| Compound | Symmetry | Functional | N(EF) [per eV per atom] |
|---|---|---|---|
| Sc4HfCo5 | P4/mmm | DFT-r2SCAN | 0.35 |
| orthorhombic Ta14NbAl | #65 | DFT-r2SCAN | 1.10 |
| tetragonal SrRhZn3 | #129 | DFT-r2SCAN | 0.44 |
| ZrCo4Ag | F-43m | DFT-r2SCAN | 1.01 |